Calculated properties

With PBEsol on HSE06 geometries, we obtain for the Vac_O–N_O pair in rutile GeO2 (charge 0, spin 1/2, about C2v symmetry, nucleus: Ge with 6 O at 1.87 to 1.92 Å, 5.33 Å from the atom with the most spin, mean of 4 alike) (remark: this charge is never the stable one) an e²qQ/h of ⁷³Ge of 16.9 MHz and a spin density integrated over the atom's Voronoi cell of 0.004 electrons.